| Compound | Symmetry | System | Functional | Remark | Energy relative to the P4/mmm order with 22% unlike pairs [meV/atom] |
|---|---|---|---|---|---|
| L10 NiPd | P4/mmm, no. 123 | ordered, space group P4/mmm, 67% unlike pairs | LDA | doubtful: it includes the strain energy of another functional's geometry | 9.875 |